DFT (LDA) predicts that a (001)-oriented surface of Mg2Y6C (C2/m, monoclinic) (22.7-Å-thick slab) has a D(E) averaged from about 0.2 eV below to about 0.2 eV above EF of 1.339 states/eV per atom. HSE06+D3(BJ) gives Ti_{Hf} (next to 4 Se and 2 Te) in Hf3ZrSe5Te3 (P1, triclinic) (1 out of 6) a calculated HOMO-LUMO gap of 0.000 eV. hybrid DFT (HSE06) predicts that neutral La_{In} (11-fold site) in LaRuIn5 (P4/mmm, tetragonal) (calculated in a cell of 28 atoms) has a D(E) averaged from about 0.4 eV below to about 0.4 eV above EF of 0.352 states/eV per atom. DFT (PBEsol) gives Na_{Rb} (8-fold site) in Rb3MgH5 (I4/mcm, tetragonal) (1 out of 12) a ΔE_sub of 0.34 eV. DFT (r2SCAN) gives Nb substituting for Zr in Zr2MoFe3 (R-3m) (1 in 12) a cell length a of 5.079 Å, a c of 12.56 Å, a mean dopant-site bond length (CN = 16) of 3.003 Å and a relative change in mean atomic volume of -0.624 %. DFT (PBEsol) predicts that Ta4Nb4Co (I4/mmm, tetragonal) has an E_f of 0.00 eV/atom. HISS gives the (100) surface of Y2RhSn (P21/m) (17.4 Å film) a D(E) averaged from about 0.2 eV below to about 0.2 eV above EF of 0.495 states/eV per atom. DFT (r2SCAN) predicts that a (001)-oriented surface of IrAl3 (Cmcm, orthorhombic) (12.7-Å-thick slab) has a mean nearest-neighbour distance of 2.548 Å, a vertical distance between the film's topmost and bottommost nuclei of 12.06 Å and a minimum distance between any two atoms of 2.527 Å. hybrid DFT (HSE06) predicts that BaSrPd2Pb6 (Amm2, orthorhombic) has a V/N of 29.6 Å3/atom. TM predicts that Sc8BiSb5 (I-4, tetragonal) has a D(E) averaged from about 0.4 eV below to about 0.4 eV above EF of 0.958 states/eV per atom. DFT (r2SCAN) gives Ca2Al2SiGeO8F2 (C2, monoclinic) an E_f of -3.20 eV/atom. N12 gives CdSnHg2Se4 (Pmn21, orthorhombic) (remark: doubtful) an average high-frequency dielectric constant of 9.530 and a static refractive index n(0) averaged over directions of 3.087. DFT (PBEsol) predicts that YFeF6 (C2/m, monoclinic) has a lowest zone-center optical phonon frequency (negative if imaginary) of 46.98 cm^-1. PBEsol+DMFT predicts that a two-dimensional structure of VTeSe4 (P-1, triclinic) (thickness 1 layer) has a highest long-lived on-site d-electron moment in the paramagnetic (PM) phase of 0.174 μ_B, a largest instantaneous d-shell magnetic moment of 1.796 μ_B and a mass enhancement factor of 1.096. rSCAN predicts that Br substituting for Se in SrLaAsSe (R3m) (1 in 7) (remark: doubtful: it includes the strain energy of another functional's geometry) has a ΔE_sub of 0.44 eV. TASK predicts that H4CuBO4Cl (P4/n, tetragonal) has a maximum atom-resolved spin moment of 0.733 μ_B. DFT (PBEsol) predicts that a (001)-oriented surface of IrPTe (Pbca, orthorhombic) (18.3-Å-thick slab) has a surface energy σ of 0.88 J/m². DFT (PBEsol) predicts that Si_{Ga} (8-fold site) in Y3Ir2Ga9 (C2/m, monoclinic) (1 out of 18) has a ΔE_sub of 0.09 eV. GAM predicts that a (010)-oriented surface of Sc4HfN5 (Immm, orthorhombic) (6.7-Å-thick slab) (remark: doubtful: it includes the strain energy of another functional's geometry) has a surface energy σ of 1.12 J/m². hybrid DFT (HSE06) gives a (010)-oriented surface of PtNiCu3 (Imm2, orthorhombic) (5.3-Å-thick slab) (remark: doubtful: it includes the strain energy of another functional's geometry) a surface energy σ of 1.25 J/m². evGW0@r2SCAN gives BaMg2P2O8 (R-3, rhombohedral) a calculated largest Eg near the Fermi energy of 8.682 eV and a calculated HOMO-LUMO gap of 8.682 eV. r2SCAN+SOC gives Te_{Se} (site 2 of 2) in Ti3S4Se2 (P3m1, trigonal) (1 out of 8) (remark: doubtful: it includes the strain energy of another functional's geometry) a ΔE_sub of 0.70 eV. vdW-DF2 predicts that neutral Co_{Ni} in LaCoNi (P-6m2, hexagonal) (24-atom supercell, elemental reference states) (remark: doubtful: it includes the strain energy of another functional's geometry) has a defect formation energy of 0.31 eV. DFT (PBEsol) predicts that CaMg3 (P63/mmc, hexagonal) has a D(E) averaged from about 0.2 eV below to about 0.2 eV above EF of 0.628 states/eV per atom.